acac(ads) + N2H4(ads) → Hacac(ads) + NH2NH(ads) on Ir(100), Hacac: acetylacetone (enol), acac: acetylacetonate | rev-vdW-DF2 (remark: not checked against measurements) | ΔEr (each adsorbed species calculated separately): -0.26 eV
ditungsten carbide (W2C) in P-31m, Os(W) | optB86b-vdW on r2SCAN geometries (remark: not checked against measurements) | dissolution energy of Os with elemental bulk Os and W as reference states: 1.15 eV